At the r2SCAN+rVV10 level, m-HfO2 (P21/c) with 3.12% N and 3.12% H on the anion sublattice (fully relaxed Hf32O60N2H2 supercell) shows an ECN of Hf of 6.7, a mean Hf bond length of 2.126 Å, an ECN of O of 3.4, a mean O bond length of 2.126 Å, an ECN of N of 4.0 and a mean N bond length of 2.133 Å.